Computed values

Calculations on the arsenic–zinc complex (AsSi–ZnSi) in diamond cubic Si (charge +1, spin 1, about C3v symmetry, nucleus: As with 3 Si at 2.39 Å and 1 Zn at 2.44 Å, part of the defect, 2.44 Å from the atom with the most spin) with hybrid DFT (HSE06) (remark: the ground state is unsure; probably depends on the cell's size) yield an eQV_zz/h at the ⁷⁵As nucleus of -104 MHz, an EFG asymmetry parameter η of 0.00, a net spin within the atom's Voronoi cell of 0.009 electrons, a PAW-sphere s spin population of the atom of -0.002 electrons, a p-orbital spin population in the atom's PAW sphere of 0.002 electrons and a d contribution to the site's PAW-sphere spin magnetisation of 0.002 electrons.